Computed values

At the GGA-PBEsol level, Pd13Ni2(010) [#2] (12.6 Å thick layer) shows a density of states N(E) averaged over approximately EF ± 0.2 eV of 1.763 states/eV per atom, a spin polarisation near the Fermi level of -43.54 % and a maximum spin magnetic moment on a single atom of 1.016 μB. At the AM05 level, Cd3Mg3Se5Te [#8] (remark: doubtful: it includes the strain energy of another functional's geometry) shows a ΔHf of -0.83 eV per atom. According to HSE, Ag substituting for In in Ti5In2Bi [I4/mmm] (1 in 8) has a substitution energy of 0.84 eV. According to HISS, the (11-20) surface of KNaPH [P3m1] (12.4 Å film) has a computed band gap of 1.81 eV.